DFT results

Sr3Mg3N4 (space group P2/m), neutral missing magnesium atom (v_{Mg}) (10-fold site), supercell size: 30 atoms by r2SCAN (remark: doubtful) => electronic density of states near the Fermi level (within about 0.4 eV) 0.330 states/eV per atom
MnFeCo2 (space group Imm2) by PBEsol => Fermi velocity averaged over the Fermi surface 3.077 10⁵ m/s, spin polarization ratio near the Fermi energy 7.42 %, maximum atom-resolved spin moment 2.728 μB
Ti3CN2 (space group C2/m) by PET-OMat-S (machine-learned potential) => formation energy per atom -1.51 eV atom⁻¹
HfSnSSe3 (space group P3m1), neutral missing sulfur atom (v_{S}), supercell size: 24 atoms by PBE+D3(BJ) (remark: doubtful: the moment doesn't fit the electron count, so bands are partly filled on this k-mesh) => net spin magnetisation per cell 1.459 μB, maximum atom-resolved spin moment 0.205 μB